DFT results

| formula | symmetry | case | theory | remark | mean Fermi velocity v_F [×10⁵ m/s] |
|---|---|---|---|---|---|
| Pt3NaB | P6/mmm | r2SCAN-relaxed structure | LAK | - | 8.15 |
| PdTe2 | P-3m1 | r2SCAN structure | LAK | without dispersion, so weakly bound layers or chains may lie too far apart | 8.17 |
| Ga6La | P4/nbm | r2SCAN-relaxed structure | DFT-PBEsol | - | 8.39 |
| Mg3Ru2 | P4132 | r2SCAN structure | DFT (r2SCAN) | - | 2.97 |
| AgSr | Pnma | r2SCAN-optimized geometry with lattice parameters b < c < a | LAK | - | 5.38 |
| RuLaSi2 | P2_1/m | r2SCAN-relaxed structure, b < a < c | r2SCAN with spin–orbit coupling | - | 4.95 |
| PdSe | P42/m | r2SCAN structure | DFT-PBEsol | its Fermi surface is small, so slight doping could change this greatly; it has a gap, or nearly one, in some functional, so may be no metal | 2.62 |
| PtSbS | P2_13 | r2SCAN-relaxed structure | hybrid DFT (HSE06) | - | 4.68 |
| B33 NiZr | Cmcm | at the r2SCAN equilibrium geometry, lattice constants ordered a < c < b | LAK | the lattice has imaginary phonons at 295 K in one or more functionals | 4.47 |